First-principles data

[r2SCAN] (121) Pr3Cu4Si4 surface (Immm, no. 71): work function = 3.66 eV